Computed values

Within B3LYP-D4/C-PCM, the second intermediate in the aqueous cleavage of the Si-Ge bond of SiH(GeH3)(SiH3)-GeH3 (a cluster model of SiGe) by water (3 further explicit waters, in pure water, associative path; at this point: with the bond broken and a new group on the center) is found to have a Si-Ge distance (bond to the leaving group) of 4.100 Å, a Si-O distance (new bond) of 1.684 Å and an angle between the new bond and the bond to the leaving group of 49 degrees.

The reaction [C2H5S]* + Ru(EtCp)2 → EtCp* + [C2H5S]Ru(EtCp) (Ru(EtCp)2 = bis(ethylcyclopentadienyl)ruthenium) at a full inhibitor layer of ethanethiol (bound by EtSH → C2H5S* + ½ H2; 6.3 per nm²), less one molecule per cell, on clean Ru(0001) (1.57 nm² cell, gas at 10 Pa) was studied in transition-state theory on optB88-vdW//r2SCAN+rVV10 (remark: not checked against measurements; from a constrained structure, not a true saddle; the final products' energy is unknown; with estimated vibrations), where its log10 of the net rate per site in s⁻¹, ignoring competing reactions (150 °C) equals -51.4, its log10 of the net rate per site in s⁻¹, ignoring competing reactions (250 °C) equals -41.9 and its log10 of the net rate per site in s⁻¹, ignoring competing reactions (350 °C) equals -35.4.

A C atom (in C12H33HfN4; bonded to 3 H and C; C-C 1.51 Å) of reacted Hf(NEtMe)4 (turned into C12H33HfN4 (with H from the slab, on O)) on α-quartz SiO2(0001) with 9.7 geminal silanols per nm² (coverage 0.70 per nm²) was studied in HSE06 ΔSCF on r2SCAN+rVV10 geometries (remark: its lab check passed, but had no case like this; other products may be lower), where its core-level C 1s binding energy (from the vacuum level of the adsorbate-free surface, calibrated to one measured line) equals 290.69 eV.

the He–Fe pair (neutral atoms, isolated) (lowest electronic state found, spin-unrestricted) was studied in scalar-relativistic r2SCAN, where its expectation value of S² (0.05 Å apart) equals 2.00, its expectation value of S² (0.07 Å apart) equals 2.00, its expectation value of S² (0.1 Å apart) equals 2.00, its expectation value of S² (0.125 Å apart) equals 2.00, its expectation value of S² (0.15 Å apart) equals 2.00 and its expectation value of S² (0.2 Å apart) equals 2.01.

An O atom (neighbours Zn at 2.02 Å (which has 5 O), In at 2.22 Å (6 O), In at 2.24 Å (6 O), In at 2.32 Å (6 O); 2.56 Å from the defect) at interstitial H (charge -1; as H on metal; nearest metals Ga at 1.6 Å, In at 2.5 Å, In at 2.8 Å, In at 3.1 Å and Ga at 3.2 Å) in amorphous InGaZnO4 was studied in HSE06 ΔSCF on r2SCAN geometries (remark: not checked against measurements; a learned potential made the glass; usually not the lowest form at this charge; without the cell's charged background, about 0.2 eV higher per unit of positive charge), where its core-level O 1s binding-energy shift (relative to its element's mean in the defect-free film) equals -0.69 eV.

Within DFT-r2SCAN, Ru dissolved in cubic zirconium(IV) carbide (Fm-3m, cubic) (rich limits set by the pure elements or spontaneous vacancies, ignoring other compounds) (remark: this method missed its lab check; this route is in doubt) is found to have an equilibrium activation energy of diffusion by Zr vacancies, from its most stable site (Zr-rich) of 10.11 eV and an equilibrium activation energy of diffusion by Zr vacancies, from its most stable site (C-rich) of 8.96 eV.

Within r2SCAN+rVV10, a free-standing (011) film of 6 cation layers cut from polar orthorhombic (Pca21) ZrO2 (polar axis c, with 3 H2O taken up on each face and 1 × (H⁺ taken off on the positive face and H⁺ added on the negative face) per 38 Å² cell) (remark: not checked against measurements) is found to have a surface energy (mean of both faces, relative to the crystal and free H2O at 0 K) of -0.08 J/m², an energy relative to the bulk monoclinic (P21/c) phase and free H2O at 0 K of 4.2 meV per cation and an energy of the crystal that it was cut from relative to the bulk monoclinic (P21/c) phase of 34.8 meV per cation.

the gas-phase reaction ReMe(CO)5 → Re(CO)5 + Me was studied in a collision-limit estimate on ωB97M-V//PBE0-D3(BJ) (remark: not checked against measurements), where its log10 of an upper bound on the high-pressure rate constant in s⁻¹ (200 °C) equals -8.2, its log10 of an upper bound on the high-pressure rate constant in s⁻¹ (300 °C) equals -3.5 and its log10 of an upper bound on the high-pressure rate constant in s⁻¹ (400 °C) equals -0.3.

Within HSE06 on r2SCAN geometries, a Zn atom (bonded to 4 O; 2.59 Å from the defect) (the lower in coupling of 2 such) at interstitial H (charge -1; as a hydroxyl; nearest metals Zn at 2.3 Å, Zn at 2.3 Å, In at 2.5 Å, Zn at 2.6 Å and Zn at 2.6 Å) in amorphous indium zinc oxide with an atomic In:Zn ratio of 1:5 (remark: such values missed their lab check; a learned potential made the glass; it may ionize in a larger cell; metals trap two of the electrons, and in HSE06 such forms are almost never as stable as charge +1; includes a lasting rearrangement of the glass) is found to have a quadrupole coupling C_Q of ⁶⁷Zn of -18.5 MHz.

A Zn atom (bonded to 4 O at 1.91 to 2.06 Å) in amorphous InGaZnO_x (In/Ga/Zn molar ratio 4/1/1) (defect-free, quenched sample 1) was studied in HSE06 on r2SCAN geometries (remark: such values missed their lab check; a learned potential made the glass; the sign means little, as η is near 1), where its quadrupole coupling C_Q of ⁶⁷Zn equals -24.7 MHz.

one H-for-Si substitution 1.4 Å deep in NiSi2(111) with Si termination (H sits at the side of the vacancy, whose formation is included) was studied in rev-vdW-DF2, where its height of H above the clean surface's top atoms equals -0.91 Å, its displacement of H from the lattice site equals 1.09 Å, its distance from H to the nearest Ni equals 1.62 Å, its distance from H to the nearest Si equals 1.71 Å, its Bader charge of H equals -0.34 e and its largest displacement of a host atom equals 0.19 Å.

The (110) stacking fault in tetragonal tungsten silicide (I4/mmm, tetragonal) (with a shift of 1/4[1-11], under 3% compressive strain along the plane's normal, counting the work against that constant stress) was studied in RPBE on r2SCAN geometries (remark: the same calculation in r2SCAN missed its lab check), where its fault energy equals 347 mJ/m².

Within TASK on r2SCAN geometries, 4H-SiC:Te (P63mc, 0.781% of Si sites, [Te] = 3.8×10²⁰ cm⁻³) (periodic array of neutral dopants, site beside 4 C (hexagonal), at the undoped r2SCAN lattice, site symmetry 3m, no spin-orbit coupling) (remark: not checked against measurements; another form is close in energy, and other methods may prefer it) is found to have a theoretical mean energy of the impurity band in the gap (above the valence band edge) of 1.99 eV, a theoretical bottom of the impurity band in the gap (above the valence band edge) of 1.74 eV, a theoretical top of the impurity band in the gap (above the valence band edge) of 2.12 eV, a filling of the impurity band in the gap of 100 %, a share on Te of the impurity band in the gap of 33 % and a share on Te's neighbors of the impurity band in the gap of 33 %.

the reaction CH3CO* + O* → CH2CO* + OH* on the Ni(111) surface was studied in RPBE//rev-vdW-DF2 (remark: not checked against measurements), where its reaction energy (each species adsorbed separately) equals 0.61 eV.

Fe on Sn's site in rutile SnO2 (P42/mnm) (charge +1, spin 3/2, about D2h symmetry, nucleus: O with 1 Fe at 1.90 Å and 2 Sn at 2.12 to 2.15 Å, 1.9 Å from the atom with the most spin, mean of 4 alike) was studied in r2SCAN on HSE06 geometries (remark: the ground state is unsure), where its quadrupole coupling eQVzz/h of ¹⁷O equals 6.86 MHz and its net spin on the atom (in its Voronoi cell) equals 0.052 electrons.

a supported Ag_5 cluster on bare θ-TaN(0001), Ta-terminated (lowest form found, unreacted with the surface) was studied in r2SCAN+rVV10 (remark: this method missed its lab check; the program warned about an electronic state; the slab's magnetism may be an artefact), where its binding energy per atom against isolated adatoms (positive if bound) equals 0.05 eV, its energy to detach one atom as an isolated adatom equals 0.12 eV, its energy per atom relative to the bulk metal equals -0.36 eV, its binding energy per atom against free atoms (positive if bound) equals 3.53 eV and its energy to split into adsorbed clusters of 3 and 2 atoms equals 0.24 eV.

gaseous Ru(OH)2⁺ (quartet, cation of: dihydroxoruthenium) was studied in ωB97X-D3(BJ) (remark: a ground state's spin is unsure), where its Ru-O distance (center to ligand) equals 1.791 Å and its O-Ru-O angle equals 129 degrees.

The vacancy-nitrogen pair (V_O–N_O) in α-aluminum(III) oxide (charge 0, spin 1/2, about C1 symmetry, nucleus: Al with 5 O at 1.85 to 1.94 Å, with the most spin) was studied in r2SCAN on HSE06 geometries (remark: the isotropic part lacks core polarization), where its isotropic ²⁷Al hyperfine coupling a equals 217 MHz and its axial ²⁷Al hyperfine coupling b (A∥ = a + 2b) equals 16.3 MHz.

Within DFT-r2SCAN, a free-standing 0.59 nm thick (101) film of MoSi2 (I4/mmm) (6 atomic layers, both faces Si-terminated and cut 0.99 Å above the next Mo layer, with 7.4 H atoms/nm² adsorbed in an ordered layer on the top face, 300 K, current along [010]) (remark: not checked against measurements) is found to have a ballistic conductance per width of 3.18 G₀/nm, a ballistic conductance per cross-sectional area of 0.416 ×10¹⁵ S/m², a ratio to the bulk's ballistic conductance per area of 3.84, a ratio to the bulk's conductivity (at the same constant relaxation time) of 2.65 and a ratio to the clean film's ballistic conductance (along the same crystal direction) of 0.639.

Within r2SCAN+rVV10, tetraisopropoxohafnium adsorbed on AlN(0001) surface terminated by NH2 on three quarters of the top Al and by NH3 on the remaining quarter (1.00 nm² cell) (remark: not checked against measurements; crowded by its periodic images; the polar slab has an unscreened field) is found to have a molecular adsorption energy (negative if bound) of -1.41 eV.

Within DD-PBE0 on HSE06 geometries, a titanium vacancy (V_Ti) in rutile titanium(IV) oxide (charge 0, spin 1, about C1 symmetry, nucleus: O with 1 O at 1.21 Å, part of the defect and with the most spin) (remark: the state is in doubt) is found to have an isotropic ¹⁷O hyperfine coupling a of -32.0 MHz, an axial ¹⁷O hyperfine coupling b (A∥ = a + 2b) of 48.4 MHz, a quadrupole coupling eQVzz/h of ¹⁷O of -8.52 MHz and a net spin on the atom (in its Voronoi cell) of 1.028 electrons.

An ordered monolayer of the phosphonic acid C4H11O3P (R-PO(OH)2 → RPO3* + H2, R = butyl) on clean Mo(110) was studied in rev-vdW-DF2 (remark: this kind of calculation missed its lab check), where its packing density with the lowest energy per molecule (out of 3.58, 4.09 and 4.77) equals 3.58 molecules/nm².

the reaction Rh(CH3C(O)CHC(CH2)O)(acac)* → Rh(acac)* + CH3C(O)CHC(CH2)O* on Si-terminated MnP-type RhSi(011) (axes b < a < c) (acac: acetylacetonate) was studied in rev-vdW-DF2 (remark: this method puts whole depositions too far uphill), where its reaction energy (each species adsorbed separately) equals -1.46 eV.

interstitial Cl in amorphous In-Ga oxide (In:Ga = 1:2) (at a site where it rests at charge -1 as a chloride ion, with Cl bonded to Ga at 2.33 Å, Fermi level at the conduction band minimum, against ½Cl2) was studied in DD-PBE0 (remark: a learned potential made the glass; not checked against measurements; one site in one model; includes a lasting rearrangement of the glass), where its formation energy (charge -1) equals -0.75 eV.